With the study of adsorption in HSE06 (starting from r2SCAN's structures), we obtain for a Cu3Ag4(001) slab [I4/mmm] an adsorption energy of OH by HSE06 of 0.59 eV, an adsorption energy of O by HSE06 of 2.24 eV and an adsorption energy of O less that of OH by HSE06 of 1.65 eV.

With the study of adsorption in HSE06 (starting from r2SCAN's structures), we obtain for a Sr2Fe2O5(111) slab [Fmmm] an adsorption energy of OH by HSE06 of -0.74 eV.

Calculations on a skutterudite-type NiSb3(100) slab with the study of adsorption in HSE06 (starting from r2SCAN's structures) yield an adsorption energy of OH by HSE06 of 0.16 eV, an adsorption energy of Cl by HSE06 of -0.53 eV and an adsorption energy of Cl less that of OH by HSE06 of -0.681 eV.

Calculations on the (010) surface of LuYO2(O2) [Cm] with the study of adsorption in HSE06 (starting from r2SCAN's structures) yield an adsorption energy of OH by HSE06 of 0.47 eV.

Calculations on a Ti3TcZn2(001) slab [P4/mmm] with the study of adsorption in HSE06 (starting from r2SCAN's structures) yield an adsorption energy of OH by HSE06 of -1.64 eV, an adsorption energy of Cl by HSE06 of -2.18 eV and an adsorption energy of Cl less that of OH by HSE06 of -0.539 eV.

Calculations on the (10-1) surface of MnBO3 [C2/c] with the study of adsorption in HSE06 (starting from r2SCAN's structures) yield an adsorption energy of OH by HSE06 of 1.73 eV.

Calculations on the (100) surface of In2O3 [Pbcn] with the study of adsorption in HSE06 (starting from r2SCAN's structures) yield an adsorption energy of OH by HSE06 of 1.82 eV.